- wurtzite aluminum nitride, Sc-for-Al substitution neighboring a missing N atom (Sc_Al–v_N), charge 0, spin 1/2, about Cs symmetry, nucleus: N with 4 Al at 1.88 to 1.90 Å, 4.23 Å from the atom with the most spin, mean of 2 alike: r2SCAN on HSE06 geometries (remark: in a test radical the isotropic part was over 25% off the all-electron value) isotropic part of the nitrogen-14 hyperfine tensor 3.67 MHz, ¹⁴N anisotropic hyperfine constant b (A∥ = a + 2b) 0.54 MHz
- boron nitride (BN) (#216), Mg-for-B substitution (Mg_B), charge 0, spin 1/2, about C3v symmetry, nucleus: N with 3 B at 1.50 to 1.51 Å and 1 Mg at 1.82 Å, 3.02 Å from the atom with the most spin, mean of 3 alike: r2SCAN on HSE06 geometries (remark: in a test radical the isotropic part was over 25% off the all-electron value) isotropic part of the nitrogen-14 hyperfine tensor 1.43 MHz, ¹⁴N anisotropic hyperfine constant b (A∥ = a + 2b) 1.99 MHz
- wurtzite gallium(III) nitride (#186), Be-for-Ga substitution neighboring a Fe-for-Ga substitution (Be_Ga–Fe_Ga), charge -1, spin 5/2, about C1 symmetry, nucleus: N with 3 Ga at 1.94 to 1.95 Å and 1 Fe at 1.98 Å, 1.98 Å from the atom with the most spin: DD-PBE0 on HSE06 geometries isotropic part of the nitrogen-14 hyperfine tensor 5.00 MHz, ¹⁴N anisotropic hyperfine constant b (A∥ = a + 2b) 0.98 MHz, ¹⁴N quadrupole coupling constant e²qQ/h -0.79 MHz, spin density integrated over the atom's Voronoi cell 0.167 electrons
- β-Si3N4 (P63/m), Ir on Si's site, charge -1, spin 1, about Cs symmetry, nucleus: N with 2 Si at 1.66 to 1.67 Å and 1 Ir at 1.94 Å, 1.94 Å from the atom with the most spin: HSE06 hybrid DFT (remark: the ground state is unsure) isotropic part of the nitrogen-14 hyperfine tensor 8.17 MHz, ¹⁴N anisotropic hyperfine constant b (A∥ = a + 2b) -2.54 MHz, ¹⁴N quadrupole coupling constant e²qQ/h -1.57 MHz, asymmetry parameter η 0.78, spin density integrated over the atom's Voronoi cell 0.211 electrons, s-projected spin magnetization within the atom's PAW sphere 0.007 electrons